Crystal  Space group  Case  Method  Remark  Result
YScGe2  Pmc21  (110) face, 9.4 Å thick film  optB86b-vdW  doubtful: it includes the strain energy of another functional's geometry  γ_surf 1.47 J/m^2
Sn3TeSe8  R-3m  free-standing 2D crystal, layer number N = 1  HSE06+D3(BJ)  -  calculated band gap 0.92 eV
GeSiO4  Cmmm  (010) face, 12.3 Å thick film  HSE06  -  γ_surf 1.09 J/m^2
L12 Cu3Zn  -  (111) face, 4.2 Å thick film  LDA (VWN)  doubtful: the k-mesh, or the interpolation on it, may be too coarse  D(E) averaged from about 0.2 eV below to about 0.2 eV above E_F 0.382 states/eV per atom